Simulation summary

[HSE06] 4H-carborundum (P63mc, #186), substitutional beryllium impurity at the silicon site paired with the fluorine interstitial, ground-state structure at each charge state q (remark: the pair may not be bound; its two charges lie on unlike sites or axes; it may have changed its form; not checked against measurements): (-1/-3) charge transition level above the VBM at +1% strain under uniaxial stress along [100], most favorable defect orientation = 2.719 eV